{"compound": "LiI (lithium iodide)", "system": "(110)-oriented slab, about 10 Å thick, with Ag for the outermost Li", "method": "r2SCAN+D3(BJ)", "calculated band gap [eV]": 2.27}
{"compound": "Pt-Cu compound Pt₃Cu", "space_group": "No. 47", "system": "(110) facet, 4.5 Å film", "method": "WC", "calculated band gap [eV]": 0.00}